Computed values

Crystal  Space group  Method  Result
lithium bismuth oxide (Li4Bi2O5)  P-1, #2  r2SCAN  electron effective mass mn* (density of states) 2.8 m₀; conduction-band effective DOS at 300 K 1.2e+20 per cm³; energy separation to the next conduction band 0.47 eV; hole effective mass 2.2 m₀; hole density-of-states effective mass 3.2 m₀; Nv at 300 K 1.4e+20 per cm³
C15H11ClLiN3O4  P-1  r2SCAN+rVV10  electron effective mass mn* (density of states) 4.3 m₀; conduction-band effective DOS at 300 K 2.2e+20 per cm³; energy separation to the next conduction band 0.04 eV; hole effective mass 8.5 m₀; hole density-of-states effective mass 8.0 m₀; Nv at 300 K 5.7e+20 per cm³
K3GdAs2S8  C2/c, #15  r2SCAN+rVV10  electron effective mass mn* (density of states) 0.98 m₀; conduction-band effective DOS at 300 K 2.4e+19 per cm³; energy separation to the next conduction band of the same spin 0.29 eV; energy of the opposite-spin conduction band minimum above the CBM 0.00 eV; hole effective mass 1.4 m₀; hole density-of-states effective mass 1.3 m₀
PbZnBr4  I41/amd  r2SCAN+rVV10  electron effective mass mn* (density of states) 3.0 m₀; conduction-band effective DOS at 300 K 1.3e+20 per cm³; energy separation to the next conduction band 0.00 eV; hole effective mass 1.1 m₀; hole density-of-states effective mass 3.4 m₀; Nv at 300 K 1.6e+20 per cm³
Ag2CuIBr2  Cmc2_1, #36  r2SCAN+rVV10  electron effective mass mn* (density of states) 0.20 m₀; conduction-band effective DOS at 300 K 2.3e+18 per cm³; energy separation to the next conduction band 1.90 eV; hole effective mass 2.0 m₀; hole density-of-states effective mass 3.2 m₀; Nv at 300 K 1.4e+20 per cm³
iron zirconium fluoride (Fe2ZrF8)  C2/m, #12  r2SCAN+U  electron effective mass mn* (density of states) 3.4 m₀; conduction-band effective DOS at 300 K 1.6e+20 per cm³; energy separation to the next conduction band of the same spin 0.17 eV; hole density-of-states effective mass 27 m₀; Nv at 300 K 3.5e+21 per cm³; ΔE to next VB (same spin) 0.10 eV
K2Sn(BO3)2  R-3m, #166  r2SCAN  electron effective mass mn* (density of states) 0.48 m₀; conduction-band effective DOS at 300 K 8.3e+18 per cm³; energy separation to the next conduction band 2.28 eV; hole effective mass 1.6 m₀; hole density-of-states effective mass 2.7 m₀; Nv at 300 K 1.1e+20 per cm³
cesium yttrium uranium telluride (Cs3YU2Te6)  C2/m, #12  r2SCAN+rVV10  electron effective mass mn* (density of states) 0.68 m₀; conduction-band effective DOS at 300 K 1.4e+19 per cm³; energy separation to the next conduction band of the same spin 0.27 eV; energy of the opposite-spin conduction band minimum above the CBM 0.26 eV; hole effective mass 7.6 m₀; hole density-of-states effective mass 9.0 m₀
Tl3Er2YS6  C2/m  r2SCAN+rVV10  electron effective mass mn* (density of states) 2.0 m₀; conduction-band effective DOS at 300 K 7.3e+19 per cm³; energy separation to the next conduction band 0.21 eV; hole effective mass 0.36 m₀; hole density-of-states effective mass 0.41 m₀; Nv at 300 K 6.6e+18 per cm³
Ba3Al2S6  C2/c  r2SCAN+rVV10  electron effective mass mn* (density of states) 2.8 m₀; conduction-band effective DOS at 300 K 1.2e+20 per cm³; energy separation to the next conduction band 0.08 eV; hole effective mass 1.9 m₀; hole density-of-states effective mass 2.0 m₀; Nv at 300 K 7.2e+19 per cm³
gold rhodium selenide (AuRhSe2)  R-3m, #166  r2SCAN  electron effective mass mn* (density of states) 0.99 m₀; conduction-band effective DOS at 300 K 2.5e+19 per cm³; energy separation to the next conduction band 2.21 eV; hole effective mass 0.97 m₀; hole density-of-states effective mass 3.4 m₀; Nv at 300 K 1.6e+20 per cm³
Cu2SiSe3  Cc, #9  r2SCAN  electron effective mass mn* (density of states) 0.14 m₀; conduction-band effective DOS at 300 K 1.3e+18 per cm³; energy separation to the next conduction band 0.74 eV; hole effective mass 0.63 m₀; hole density-of-states effective mass 1.4 m₀; Nv at 300 K 4.2e+19 per cm³
BaP3  C2/m  r2SCAN  electron effective mass mn* (density of states) 0.31 m₀; conduction-band effective DOS at 300 K 4.3e+18 per cm³; energy separation to the next conduction band 0.48 eV; hole effective mass 0.34 m₀; hole density-of-states effective mass 0.53 m₀; Nv at 300 K 9.5e+18 per cm³
barium silver gallium sulfide (Ba2AgGaS4)  P2_1/c, #14  r2SCAN+rVV10  electron effective mass mn* (density of states) 0.58 m₀; conduction-band effective DOS at 300 K 1.1e+19 per cm³; energy separation to the next conduction band 0.05 eV; hole effective mass 1.1 m₀; hole density-of-states effective mass 1.9 m₀; Nv at 300 K 6.8e+19 per cm³
CsNiI3  P63/mmc  r2SCAN+U+rVV10  electron effective mass mn* (density of states) 5.4 m₀; conduction-band effective DOS at 300 K 3.2e+20 per cm³; energy separation to the next conduction band of the same spin 0.00 eV; hole effective mass 1.1 m₀; hole density-of-states effective mass 1.0 m₀; Nv at 300 K 2.6e+19 per cm³
UOIBr2  C2/m  r2SCAN+rVV10  electron effective mass mn* (density of states) 19 m₀; conduction-band effective DOS at 300 K 2.2e+21 per cm³; energy separation to the next conduction band of the same spin 0.10 eV; hole effective mass 1.4 m₀; hole density-of-states effective mass 5.0 m₀; Nv at 300 K 2.8e+20 per cm³
mercury uranium iodide (HgUI6)  P-1, #2  r2SCAN+rVV10  electron effective mass mn* (density of states) 13 m₀; conduction-band effective DOS at 300 K 1.1e+21 per cm³; energy separation to the next conduction band of the same spin 0.01 eV; energy of the opposite-spin conduction band minimum above the CBM 0.34 eV; hole effective mass 13 m₀; intralayer hole effective mass 16 m₀
rhodium(III) fluoride (RhF3)  Fd-3m, #227  r2SCAN  electron effective mass mn* (density of states) 5.2 m₀; conduction-band effective DOS at 300 K 3e+20 per cm³; energy separation to the next conduction band 0.00 eV; hole effective mass 4.8 m₀; hole density-of-states effective mass 15 m₀; Nv at 300 K 1.4e+21 per cm³
rubidium lead sulfide (Rb2Pb2S3)  C2/c, #15  r2SCAN+rVV10  electron effective mass mn* (density of states) 0.80 m₀; conduction-band effective DOS at 300 K 1.8e+19 per cm³; energy separation to the next conduction band 0.32 eV; hole effective mass 1.4 m₀; hole density-of-states effective mass 1.3 m₀; Nv at 300 K 3.7e+19 per cm³
YHfIrO6  P-31c  r2SCAN  electron effective mass mn* (density of states) 9.0 m₀; conduction-band effective DOS at 300 K 6.8e+20 per cm³; energy separation to the next conduction band of the same spin 0.08 eV; hole effective mass 4.5 m₀; hole density-of-states effective mass 7.1 m₀; Nv at 300 K 4.7e+20 per cm³
cesium thallium manganese bromide (Cs4TlMn3Br12)  Im-3m, #229  r2SCAN+U+rVV10  electron effective mass mn* (density of states) 0.25 m₀; conduction-band effective DOS at 300 K 3.2e+18 per cm³; energy separation to the next conduction band of the same spin 3.30 eV; hole effective mass 1.3 m₀; hole density-of-states effective mass 1.2 m₀; Nv at 300 K 3.2e+19 per cm³
K5H3Cl2  C2/m, #12  r2SCAN+rVV10  electron effective mass mn* (density of states) 0.84 m₀; conduction-band effective DOS at 300 K 1.9e+19 per cm³; energy separation to the next conduction band 0.81 eV; hole effective mass 6.3 m₀; hole density-of-states effective mass 10 m₀; Nv at 300 K 8e+20 per cm³
Cd(NH3)2I2  C2/m, #12  r2SCAN+rVV10  electron effective mass mn* (density of states) 0.32 m₀; conduction-band effective DOS at 300 K 4.5e+18 per cm³; energy separation to the next conduction band 1.41 eV; hole effective mass 1.1 m₀; hole density-of-states effective mass 2.5 m₀; Nv at 300 K 1e+20 per cm³
rubidium silver gold sulfide (RbAg2AuS2)  C2/m, #12  r2SCAN+rVV10  electron effective mass mn* (density of states) 0.71 m₀; conduction-band effective DOS at 300 K 1.5e+19 per cm³; energy separation to the next conduction band 0.62 eV; hole effective mass 0.55 m₀; hole density-of-states effective mass 0.61 m₀; Nv at 300 K 1.2e+19 per cm³